Q: What does SevenNet-l3i5 (machine-learned potential) give for CdIn7 [Fm-3m]?
A: The lowest optical phonon at the zone centre (negative if imaginary) is -30.66 cm⁻¹.

Q: What does DFT (PBEsol) give for Fe7Co [Fm-3m] (remark: doubtful)?
A: The volume is 10.0 Å³/atom.

Task: estimate the DFT (r2SCAN) result for NbAg2 [Immm].
Answer: elastic Debye temperature 231.6 K

Task: estimate the hybrid DFT (HSE06) result for B2 cesium bromide (-1.6% (110) biaxial strain) (remark: doubtful).
Answer: hole mass (harmonic mean over directions) 1.268 m_e

Task: estimate the hybrid DFT (HSE06) result for Cu4Cd3SnBi4 [P-43m].
Answer: theoretical band gap 0.00 eV

Task: estimate the DFT-LDA result for C20H8S2 [P21/c].
Answer: theoretical band gap 2.06 eV

Task: estimate the DFT (PBEsol) result for Pd₃Sb [#221] (at the lattice parameters of Ni₃Sb).
Answer: density of states within about 0.2 eV of the Fermi level 0.525 states/eV per atom, mean Fermi velocity 4.824 10⁵ m/s, shear modulus (Hill average) 135.2 GPa, Young's modulus (Hill average) 374.9 GPa, elastic constant C11 668.0 GPa and elastic constant C12 488.3 GPa

Q: What does SevenNet-0 (machine-learned potential) give for LiBa₂RuO₆ [#225] (remark: without LO-TO splitting)?
A: The highest zone-center phonon frequency is 667 cm-1.

Q: What does DFT (r2SCAN) give for C₁₈H₁₄N₂O₂S₂ [#14] (remark: doubtful: it includes the strain energy of another functional's geometry)?
A: The formation energy is -0.12 eV/atom.

Q: What does PBEsol+D3 give for Sr₂Au₂PAs [#187]?
A: The elastic constant C44 is 32.54 GPa, the Poisson's ratio (Hill average) is 0.245, the longitudinal speed of sound in a polycrystal is 3.782 km/s, the transverse speed of sound in a polycrystal is 2.197 km/s and the elastic Debye temperature is 255.8 K.

Task: estimate the optB88-vdW result for CdI2-type hafnium diselenide (+1.5% axial strain in the [0001] direction).
Answer: mean electron effective mass 0.46 m_e

Q: What does PET-OMAD-S (machine-learned potential) give for Hf₄N₃ [#12] (-2% (001) biaxial strain)?
A: The energy relative to the unstrained cell is 12.50 meV/atom and the mean in-plane stress, positive in tension is -8.069 GPa.

Q: What does r2SCAN+rVV10 give for YCr2Ge2 [I4/mmm] (at 7.5 GPa)?
A: The net magnetic moment is 0.00 μB/atom.

Task: estimate the DFT (PBEsol) result for Ga₇P₂As₂Sb₃ [#160].
Answer: formation energy -0.20 eV/atom

Q: What does hybrid DFT (HSE06) give for Ba₅SrLa₂In₈ [#139] (+1% (100) biaxial strain)?
A: The volume is 36.8 Å³/atom.

Q: What does hybrid DFT (HSE06) give for Cu₂ZnGeS₂Te₂ [#5] (+1.2% (001) biaxial strain)?
A: The theoretical smallest direct gap is 1.085 eV, the energy relative to the unstrained cell is 1.985 meV/atom and the mean in-plane stress, positive in tension is 1.146 GPa.

Q: What does DFT (r2SCAN) give for Ba2CuP2 [Cmc21] (+3% shear strain between [100] and [001])?
A: The density of states within about 0.2 eV of the Fermi level is 0.586 states/eV per atom, the energy relative to the unstrained cell is 1.409 meV/atom and the shear stress is 0.506 GPa.

Task: estimate the DFT (r2SCAN) result for Ta₅Al [#65] (+2.25% axial strain in the [010] direction).
Answer: longest distance from Ta to its first shell of neighbours 3.415 Å and mean transverse strain -0.762 %

Task: estimate the PET-MAD-S 1.6 (machine-learned potential) result for ZnSiCl₆ [#148] (remark: without LO-TO splitting).
Answer: highest zone-center phonon frequency 362 cm-1

Task: estimate the DFT (r2SCAN) result for Cu₃Se₂ [#155] (at p = 12 GPa).
Answer: change in volume -10.91 %

Task: estimate the DFT (PBEsol) result for lithium tantalate (LiTaO₃) [#62] (at p = 3 GPa).
Answer: mean electron effective mass 1.03 m_e

Q: What does DFT (r2SCAN) give for PdNi₇Ge₄ [#164]?
A: The density is 9.351 g/cm³, the mean distance to the nearest neighbour is 2.388 Å, the lattice constant a is 3.998 Å, the lattice constant c is 10.36 Å and the mean distance from the Pd site to its 14 nearest neighbours is 2.718 Å.

Task: estimate the PET-MAD-S 1.6+D3(BJ) (machine-learned potential) result for BaLaS₂F [#129] (remark: without LO-TO splitting).
Answer: highest zone-center phonon frequency 374 cm-1

Q: What does DFT (PBEsol) give for V₃Si₂C₂N₃ [#160]?
A: The density of states within about 0.2 eV of the Fermi level is 0.468 states/eV per atom, the spin polarisation near the Fermi level is 3.47 % and the largest spin moment on one atom is 0.290 μB.